Calculated properties

DFT-PBEsol predicts that ZnCoAsBr(112̄0) (space group R3m, rhombohedral) (thickness t = 3.5 Å) has a specific surface energy of 0.44 J/m2.
PET-OMAD-S (machine-learned potential) gives BiNaS₂(100) (space group Fdd2, orthorhombic) (thickness t = 4.1 Å) a specific surface energy of 0.31 J/m2.
revPBE gives rutile SnO₂(100) (space group P4₂/mnm, tetragonal) (thickness t = 9.5 Å) (remark: doubtful: it includes the strain energy of another functional's geometry) a specific surface energy of 0.91 J/m2.
DFT-PBE predicts that PtTe(101̄1) (space group R3̄m, rhombohedral) (thickness t = 6.8 Å) (remark: doubtful: it includes the strain energy of another functional's geometry) has a specific surface energy of 0.57 J/m2.